Calculated properties

Q: What does r2SCAN meta-GGA give for millerite (nickel monosulfide) (space group R3m)?
A: The largest atomic moment is 0.64 μB, the magnetisation is 0.00 T, the size of the spin polarisation at Fermi level is 0.00 % and the lead of parallel spins over the best other order is -7 meV per magnetic atom.
Measurements on NiS (NiAs type, P63/mmc) find an ordered moment of 1.66 μB (for Ni, 4.2 K, neutron diffraction).